Calculations on Ti(N(CH3)2)2Cl adsorbed on Si-terminated C54-TiSi2(111) with rev-vdW-DF2 (remark: some starts fell apart, so it may be short-lived) yield a shortest interfacial Ti–Si bond, adsorbate Ti to surface Si of 2.60 Å, a nearest-neighbor distance from adsorbate Ti to surface Ti of 3.13 Å, a shortest interfacial N–Si bond, adsorbate N to surface Si of 1.84 Å, a maximum Ti-N bond length within the adsorbate of 2.33 Å, a maximum C-N bond length within the adsorbate of 1.49 Å and a r(Ti–Cl) within the adsorbate of 2.28 Å.